{"formula": "baddeleyite-type HfO2", "case": "complex of substitutional carbon on the oxygen site and substitutional titanium on the hafnium site (C(O)–Ti(Hf)), charge -1, spin 1/2, on the O site with 4 Hf at a mean 2.20 Å, about C1 symmetry, nucleus: Hf with 6 O at 2.03 to 2.28 Å and 1 C at 2.25 Å, 2.25 Å from the atom with the most spin", "xc": "r2SCAN on HSE06 geometries", "remark": "hardly checked against measurements for such a metal; this charge is never the stable one; the isotropic part lacks core polarization", "Hf-177 isotropic HFCC [MHz]": 25.4, "axial part (A∥ − A_iso)/2 of the ¹⁷⁷Hf hyperfine tensor [MHz]": 4.28}